First-principles data

With DFT (LDA), we obtain for W6CdPbSe6 in P-6 (remark: doubtful: it includes the strain energy of another functional's geometry) a heat of formation of -0.13 eV per atom.

With DFT-PBE, we obtain for double perovskite Ba2LiReO6 a heat of formation of -2.37 eV per atom.

With DFT-PBE, we obtain for trigonal YScMn2O6 in P-3m1, No. 164 (remark: not the ground state) a heat of formation of -2.62 eV per atom.

Calculations on rhombohedral Hf2Cr3CN4 in R-3m, No. 166 with rSCAN (remark: doubtful: it includes the strain energy of another functional's geometry) yield a heat of formation of -1.07 eV per atom.

Calculations on cubic AuTl3 in Pm-3n, No. 223 with DFT-r2SCAN yield a heat of formation of 0.06 eV per atom.

With PET-OMat-S+D3(BJ) (machine-learned potential), we obtain for Al4Se3S in P3m1 a heat of formation of -0.71 eV per atom.

Calculations on trigonal ZrTiS2Se2 in P-3m1, No. 164 with LAK (remark: doubtful: it includes the strain energy of another functional's geometry) yield a heat of formation of -1.46 eV per atom.

With PET-OMat-S (machine-learned potential), we obtain for tetragonal PtPdNi2 in I-4m2, No. 119 a heat of formation of -0.03 eV per atom.

Calculations on rhombohedral Ga6AlP4As3 in R3m, No. 160 with DFT-PBEsol yield a heat of formation of -0.38 eV per atom.

With DFT-PBE, we obtain for monoclinic CuAu2AgSn4 in P2/m, No. 10 a heat of formation of -0.11 eV per atom.

Calculations on trigonal Cd3Be3SSe5 in P3m1, No. 156 with DFT-PBEsol yield a heat of formation of -0.59 eV per atom.

Calculations on hexagonal InGaTe3 in P63/mmc, No. 194 with DFT-r2SCAN yield a heat of formation of -0.18 eV per atom.

With SevenNet-l3i5 (machine-learned potential), we obtain for trigonal Pb3SnNb2O9 in P-3m1, No. 164 a heat of formation of -1.74 eV per atom.

Calculations on orthorhombic TaSbSe5 in Cmcm, No. 63 with SevenNet-0 (machine-learned potential) yield a heat of formation of -0.09 eV per atom.

Calculations on Ta2Nb2MoC5 in Imm2 with BLYP (remark: doubtful: it includes the strain energy of another functional's geometry) yield a heat of formation of -0.51 eV per atom.

Calculations on monoclinic IrNi2GeSi2 in Pm, No. 6 with AM05 (remark: doubtful: it includes the strain energy of another functional's geometry) yield a heat of formation of -0.48 eV per atom.